Calculated properties

At the PBEsol+D3(BJ) level, KCs<sub>2</sub>AsF<sub>6</sub> (#225) shows a VRH Poisson's ratio of 0.305, a polycrystalline longitudinal sound velocity of 3.966 km s⁻¹, a polycrystalline shear wave velocity of 2.101 km s⁻¹ and a θ<sub>D</sub> from elastic constants of 262.8 K.
According to DFT-LDA, Sc3SiS2 (Immm) (-0.5% biaxial strain in the (001) plane) has an electronic density of states near the Fermi level (within about 0.2 eV) of 0.320 states/eV per atom.